r²SCAN run on As on the Si site at the coincidence interface between B20 CoSi(001) and Ti-terminated TiN(111), substituting for Si 1.2 Å from the interface plane, one solute atom per 1.15 nm², matched at 6:15 surface cells, rotated by 0°, TiN strained by 1.5% and -2.4% (remark: not checked against measurements; an idealized interface, with no sites tried inside the TiN; the host has moments that may be an artifact; the interface was relaxed in a higher electronic state) finished: solute segregation energy, referenced to a substitutional site in bulk CoSi (negative values favour segregation) = -0.80 eV